Calculated properties

gallium bismuthide (GaBi) (space group I4/m, No. 87), at p = 1 GPa / DFT-r2SCAN / volume 25.6 Å³ per atom
BaMgAu (space group P-62m, No. 189), +3% strain applied along the [11-20] axis / DFT-HSE06 (remark: doubtful: the cells may differ in a second way, such as a distortion that only some of them made, so their differences needn't come from the stated change) / density of states within about 0.2 eV of the Fermi level 0.582 states/eV per atom
LaZnSb (space group P63/mmc) / DFT-r2SCAN / volume 26.0 Å³ per atom
magnesium silicon nitride (MgSiN2) (space group P-6m2, No. 187) / DFT (LDA) / density of states within about 0.2 eV of the Fermi level 0.562 states/eV per atom / mean Fermi velocity 2.174 10⁵ m/s
CoRhPt4 (space group Cmmm) / MACE-MPA-0 (machine-learned potential) / energy of formation -0.05 eV per atom
KYIn2Cl6 (space group R3, No. 146), 60% unlike-species pairs, R3 ordering / DFT-r2SCAN / lattice constant a 7.747 Å / lattice constant c 19.18 Å / density 2.849 g/cm³ / mean distance to the nearest neighbour 2.787 Å
C6H5FN2 (space group P-1, No. 2) / rVV10 / volume 10.0 Å³ per atom
AlTaSe4 (space group P2/m) / DFT (LDA) / density of states within about 0.2 eV of the Fermi level 0.210 states/eV per atom